First-principles data

When an O vacancy with added NH near the a-HfO2/a-SiO2 interface (z = 5.5 Å into amorphous SiO2, with z = 0 at interface 1) is calculated with HISS (remark: one site in one model; the same calculation in HSE06 missed its lab check), the thermodynamic charge-state transition energy (+2/+1) measured from the valence band top of amorphous HfO2 is 0.63 eV and the thermodynamic charge-state transition energy (+1/0) measured from the valence band top of amorphous HfO2 is 1.27 eV.